Formula	Space group	Theory	Volumetric mass density [g/cm^3]	Mean nearest-neighbour (NN) spacing [Å]	Cell length a [Å]	Average distance between Sn and its 12 nearest neighbours [Å]	Average distance between Pb and its 12 nearest neighbours [Å]
cubic Co₆BSnPb	F4̄3m	r²SCAN	9.925	2.163	7.731	2.734	2.734